Computed values

At the HSE06 hybrid DFT level, BaCuTe₂ [P4/nmm] shows a theoretical band gap of 0.00 eV.